Computed values

LDA gives CoPt₂Pd₅ (No. 139) (FM state) a DOS near E_F (about ±0.4 eV) of 1.511 states/eV per atom, a DOS spin polarization near E_F of -30.81 % and a largest on-site spin moment of 2.088 Bohr magnetons. GGA-PBEsol predicts that K4Ca4AsP3 (P-1) has a calculated band-gap energy of 1.63 eV. GGA-PBEsol predicts that Co₄Pd₃ (No. 12) (FM state) has a DOS near E_F (about ±0.2 eV) of 0.935 states/eV per atom, a DOS spin polarization near E_F of -70.01 % and a largest on-site spin moment of 1.804 Bohr magnetons. r2SCAN+D3(BJ) gives TiCu₅ (No. 216) (+1.5% [110] uniaxial strain) a DOS near E_F (about ±0.2 eV) of 0.664 states/eV per atom, a total energy per atom referenced to zero strain of 1.685 meV/atom and a σ_uniaxial (tensile > 0) of 2.914 GPa. r2SCAN+rVV10 predicts that Sb₄Te₃ (No. 166) has a DOS near E_F (about ±0.2 eV) of 0.073 states/eV per atom. HSE06 predicts that LuSc2ZnN (P4/mmm) (remark: without LO-TO splitting) has a top zone-centre optical mode of 458 cm⁻¹. PET-OMAD-S (machine-learned potential) predicts that KSbSeTe (No. 160) has a volume of 31.7 A^3/atom. GGA-PBEsol predicts that Co2Mn3 (C2/m) (remark: not the ground state; doubtful) has a calculated band-gap energy of 0.00 eV. r²SCAN gives La₄NiO₈ (No. 65) (applied [010]–[001] shear of +3%) a total energy per atom referenced to zero strain of -2.395 meV/atom and a shear stress component of 2.130 GPa. GAM gives B₃AlNP₃ (No. 38) a ΔE_f of -0.12 eV atom⁻¹. PET-OMat-S (machine-learned potential) predicts that Co₅Mn₃ (No. 25) (remark: without LO-TO splitting) has a top zone-centre optical mode of 278 cm⁻¹. GGA-PBEsol gives Cd₅Se₃Te₂ (No. 166) a DOS near E_F (about ±0.2 eV) of 0.269 states/eV per atom.